Q: What does B3LYP-D4/C-PCM with 12 explicit outer waters give for aqueous-phase [Zr(H3SiO4)(OH)2(H2O)3]+ (octahedral, singlet, ligand bound by 1 O, protonated at O ×3; ligand, in any protonation state: silicate)?
A: The mean bond length from Zr to the ligand's O is 1.996 Å, the mean bond length from Zr to hydroxide is 2.007 Å, the mean bond length from Zr to water is 2.273 Å, the number of hydrogen bonds donated to the outer waters is 9 and the number of hydrogen bonds accepted from the outer waters is 5.